First-principles data

methylated amorphous SiO$_{2}$ with 2.8 Si-CH$_{3}$/nm² and 1.4 OH/nm² (model of SiOCH), H2 adsorbed on a full inhibitor layer of (diethylamino)trimethylsilane (bound by SiMe3(NEt2) + H* → SiC3H9* + C4H11N; 0.7 per nm²), surface cell area 1.45 nm² / rev-vdW-DF2//r2SCAN+rVV10 (remark: r2SCAN+rVV10 missed its lab check on layers' densities and losses; one patch of a glass that a learned potential made; the slab may have a lower form) / energy change on adsorption of the intact molecule (negative if bound): -0.08 eV
hydroxylated monoclinic ZrO2(-111), with 4.5 bridging OH per nm², carrying the product of Mo(CO)6 → Mo(CO)5* + CO, H2 adsorbed, surface cell area 1.33 nm² / optB88-vdW//r2SCAN+rVV10 (remark: not checked against measurements) / energy change on adsorption of the intact molecule (negative if bound): -0.20 eV
bare Ru(0001), (1-ethyl-1,4-cyclohexadiene)(ethylbenzene)ruthenium adsorbed on a full inhibitor layer of butanal (bound by butanal → C4H7O* + ½ H2; 3.8 per nm²), 1.57 nm² cell / rev-vdW-DF2//r2SCAN+rVV10 (remark: not checked against measurements) / energy change on adsorption of the intact molecule (negative if bound): -0.78 eV
a-Al$_{2}$O$_{3}$ (7.2 OH/nm²), isopropoxodimethylaluminium adsorbed on a full inhibitor layer of (dimethylamino)trimethylsilane (bound by SiMe3(NMe2) + H* → SiC3H9* + C2H7N; 2.7 per nm²), less one molecule per cell,, surface cell area 1.11 nm² / rev-vdW-DF2//r2SCAN+rVV10 (remark: not checked against measurements; one patch of a glass that a learned potential made; the slab has a lower form) / energy change on adsorption of the intact molecule (negative if bound): -2.14 eV
pristine Mo(110), bis(ethylcyclopentadienyl)ruthenium adsorbed on a full inhibitor layer of trimethoxy(propyl)silane (bound by Si(nPr)(OMe)3 → SiC5H13O2* + CH2O* + ½ H2; 2.0 per nm²), less one molecule per cell,, surface cell area 1.54 nm² / optB88-vdW//r2SCAN+rVV10 (remark: not checked against measurements) / energy change on adsorption of the intact molecule (negative if bound): -1.78 eV
pristine W(110), NH3 adsorbed on a full inhibitor layer of (dimethylamino)trimethylsilane (bound by SiMe3(NMe2) → SiC5H14N* + ½ H2; 2.0 per nm²), surface cell area 1.48 nm² / r2SCAN+rVV10 (remark: this method missed its lab check on layers' densities and losses; includes a rearrangement of the surface) / energy change on adsorption of the intact molecule (negative if bound): -0.40 eV
a-HfO$_{2}$ (6.7 OH/nm²), HfCl4 adsorbed on a full inhibitor layer of ethanethiol (bound by EtSH + OH* → C2H5S* + H2O; 3.3 per nm²), less one molecule per cell,, surface cell area 1.19 nm² / optB88-vdW//r2SCAN+rVV10 (remark: not checked against measurements; includes a rearrangement of the surface; one patch of a glass that a learned potential made) / energy change on adsorption of the intact molecule (negative if bound): -1.97 eV
disordered RuO2 layer on Ru(0001), with 3.8 OH per nm² (a model of ruthenium's native oxide), tetrakis(dimethylamido)hafnium adsorbed on a full inhibitor layer of acetic acid (bound by AcOH + OH* → C2H3O2* + H2O; 3.8 per nm²), 1.57 nm² cell / optB88-vdW//r2SCAN+rVV10 (remark: not checked against measurements; its electronic state is in doubt; one patch of a glass that a learned potential made) / energy change on adsorption of the intact molecule (negative if bound): -1.46 eV
pristine Cu(111), bis(cyclopentadienyl)ruthenium adsorbed, surface cell area 0.88 nm² / optB88-vdW//r2SCAN+rVV10 (remark: not checked against measurements) / energy change on adsorption of the intact molecule (negative if bound): -0.68 eV
a-TiO$_{2}$ (4.1 OH/nm²), HfCl4 adsorbed on a full inhibitor layer of 3-hexyne (bound by hexyne + H* → C6H11*; 2.7 per nm²), surface cell area 1.46 nm² / HSE06-D3(BJ)//r2SCAN+rVV10 (remark: not checked against measurements; one patch of a glass that a learned potential made) / energy change on adsorption of the intact molecule (negative if bound): -2.11 eV
bare C54-TiSi2(001), 3-hexyne adsorbed, 1.57 nm² cell / RPBE//r2SCAN+rVV10 (remark: not checked against measurements; the adsorbed molecule has a nearly broken bond; the slab has a lower form) / energy change on adsorption of the intact molecule (negative if bound): -1.14 eV
amorphous Si$_{3}$N$_{4}$ with 4.3×10¹⁴ cm⁻² NH$_{2}$ and 4.3×10¹⁴ cm⁻² NH, HfCl4 adsorbed on a full inhibitor layer of benzotriazole (bound by benzotriazole + NH2* → C6H4N3* + NH3; 3.4 per nm²), surface cell area 1.16 nm² / optB88-vdW//r2SCAN+rVV10 (remark: not checked against measurements; one patch of a glass that a learned potential made; the slab has a lower form) / energy change on adsorption of the intact molecule (negative if bound): -0.76 eV
clean (100)-oriented TiN surface, dicarbonyl(methylcyclopentadienyl)(nitrosyl)molybdenum adsorbed on a full inhibitor layer of butanethiol (bound by BuSH → C4H9S* + ½ H2; 5.6 per nm²), less one molecule per cell,, surface cell area 1.78 nm² / rev-vdW-DF2//r2SCAN+rVV10 (remark: not checked against measurements; the reference layer relaxed to a lower form) / energy change on adsorption of the intact molecule (negative if bound): -0.48 eV
amorphous Ta2O5 with 4.7 OH per nm², H2O adsorbed on a full inhibitor layer of trimethoxy(propyl)silane (bound by Si(nPr)(OMe)3 + H* → SiC5H13O2* + CH4O; 1.6 per nm²), 1.27 nm² cell / optB88-vdW//r2SCAN+rVV10 (remark: r2SCAN+rVV10 missed its lab check on layers' densities and losses; one patch of a glass that a learned potential made; the slab has a lower form) / energy change on adsorption of the intact molecule (negative if bound): -0.54 eV
pristine Co(0001), WCl5 adsorbed, surface cell area 0.84 nm² / optB88-vdW//r2SCAN+rVV10 (remark: not checked against measurements; its electronic state is in doubt) / energy change on adsorption of the intact molecule (negative if bound): -3.70 eV
amorphous WO$_{3}$ with an OH density of 4.1 nm⁻², as a model of native W oxide, HfCl4 adsorbed, surface cell area 1.46 nm² / ωB97M-V//r2SCAN+rVV10 (remark: not checked against measurements; one patch of a glass that a learned potential made) / energy change on adsorption of the intact molecule (negative if bound): -1.25 eV